| Compound | Space group | System | Functional | Remark | E_surf [J/m^2] | experimental value |
|---|---|---|---|---|---|---|
| cubic AlPdHf | No. 216 | (110) surface plane, film 6.5 angstroms in thickness | AM05 | doubtful: it includes the strain energy of another functional's geometry | 1.85 | - |
| rhombohedral LuOF (lutetium oxyfluoride) | No. 166 | (0001) surface plane, film 18.6 angstroms in thickness | SevenNet-l3i5 (machine-learned potential) | - | 1.14 | - |
| monoclinic Ge2Sb2Te5 (GST-225) | No. 8 | (010) surface plane, film 6.1 angstroms in thickness | PET-MAD-S 1.6 (machine-learned potential) | - | 0.08 | - |
| rhombohedral AlInO3 | No. 161 | (11-20) surface plane, film 7.7 angstroms in thickness | vdW-DF | doubtful: it includes the strain energy of another functional's geometry | 1.20 | - |
| tetragonal NaFeAs (sodium iron arsenide) | No. 129 | (100) surface plane, film 3.9 angstroms in thickness | PBEsol | doubtful | 1.07 | - |
| rhombohedral ScAlO3 (scandium aluminate) | No. 160 | (11-20) surface plane, film 9.6 angstroms in thickness | rigid-ion Morse (force field) | - | 1.85 | - |
| orthorhombic Sn4Pd | No. 68 | (001) surface plane, film 12.8 angstroms in thickness | r²SCAN | doubtful: it includes the strain energy of another functional's geometry | 0.67 | - |
| orthorhombic ZnMnCdTe3 | No. 44 | (010) surface plane, film 6.6 angstroms in thickness | PET-OMat-S (machine-learned potential) | - | 0.27 | - |
| orthorhombic ZnPtCa2 | No. 38 | (010) surface plane, film 4.2 angstroms in thickness | BLYP | - | 0.69 | - |
| MnP-type palladium monosilicide | No. 62 | (001) surface plane, film 9.1 angstroms in thickness | PET-OMAD-S (machine-learned potential) | - | 1.67 | - |
| orthorhombic NiRuGeSi | No. 31 | (010) surface plane, film 16.5 angstroms in thickness | PBEsol | - | 2.46 | - |
| CsCl-type cesium bromide | No. 221 | (110) surface plane, film 15.0 angstroms in thickness | SevenNet-0 (machine-learned potential) | - | 0.09 | - |
| orthorhombic NiRuGe2 | No. 31 | (100) surface plane, film 4.7 angstroms in thickness | LDA | doubtful: it includes the strain energy of another functional's geometry | 1.97 | - |
| wurtzite MgTe | P63mc | (11-20) surface, 13.7 Å film | PET-MAD-S 1.6 (machine-learned potential) | - | 0.34 | - |
| zinc-blende ZnSe | No. 216 | (110) surface plane, film 5.9 angstroms in thickness | PET-OMat-S (machine-learned potential) | - | 0.33 | surface energy 0.6 J/m² ((110) face, fracture energy, fracture experiments) |
| TiMnZnPb | Pmm2 | (110) surface, 7.1 Å film | PBE | doubtful: it includes the strain energy of another functional's geometry | 0.56 | - |
| orthorhombic Hg2SSe | No. 26 | (110) surface plane, film 11.0 angstroms in thickness | PBEsol | - | 0.18 | - |
| monoclinic NiCoSi2 | No. 4 | (100) surface plane, film 4.4 angstroms in thickness | PBEsol | - | 1.60 | - |
| In4NAs3 | R3m | (11-20) surface, 4.1 Å film | r²SCAN | doubtful: it includes the strain energy of another functional's geometry | 0.33 | - |
| tetragonal Al2NiRu | No. 123 | (110) surface plane, film 4.2 angstroms in thickness | PBE | doubtful: it includes the strain energy of another functional's geometry | 2.02 | - |
| Ti2MnCo | P4/mmm | (110) surface, 8.4 Å film | r²SCAN | doubtful: it includes the strain energy of another functional's geometry | 2.29 | - |
| NaLiCl2 | P4/mmm | (110) surface, 10.7 Å film | revPBE | doubtful: it includes the strain energy of another functional's geometry | 0.00 | - |
| SnSe2 | Fd-3m | (001) surface, 8.3 Å film | PBEsol+D3(BJ) | doubtful: it includes the strain energy of another functional's geometry | 0.60 | - |
| tetragonal Bi2O2Te (bismuth oxytelluride) | No. 139 | (101) surface plane, film 3.8 angstroms in thickness | PBE | - | 0.30 | - |